| compound | space group | case | functional | remark | result |
|---|---|---|---|---|---|
| YRuIn3 | Pm-3m | Pt substituting for Ru, 1 in 6 | GGA-PBEsol | - | DOS within ~0.4 eV of E_F 0.438 states/eV per atom |
| ordered GaP₀.₈As₀.₂ | I4̄m2, No. 119 | (100) face, 7.8 Å film | AM05 | doubtful: it includes the strain energy of another functional's geometry | surface energy γ 0.79 J/m² |
| Mo₃WS₄Te₄ | P6̄m2, No. 187 | neutral Mo vacancy defect (next to 6 Te), 48-atom cell | r2SCAN+rVV10 | doubtful | net spin magnetic moment per cell 0.136 Bohr magnetons; maximum spin magnetic moment on a single atom 0.037 Bohr magnetons |
| Mg₂SrI₆ | - | Cl at the I position (next to 2 Mg and 1 Sr) in a sheet, 1 in 18 | HSE12s | - | calculated width of the largest electronic gap close to E_F 4.550 eV; calculated energy gap between occupied and unoccupied states 4.550 eV |
| Hf3InN | Cmcm | neutral In vacancy, 30-atom cell | r²SCAN | - | DOS within ~0.4 eV of E_F 0.514 states/eV per atom |
| CuSc₂Y | Cmcm, No. 63 | (110) face, 4.2 Å film | mBEEF | - | DOS within ~0.2 eV of E_F 1.554 states/eV per atom |
| BaCu2HfSe4 | I222 | (001) surface, 8.5 Å film | HISS | doubtful: it includes the strain energy of another functional's geometry | surface energy γ 0.18 J/m² |
| AgCu2PS4 | Pmn21 | Sb substituting for P, 1 in 4 | HSE | - | calculated width of the largest electronic gap close to E_F 1.895 eV; calculated energy gap between occupied and unoccupied states 1.895 eV |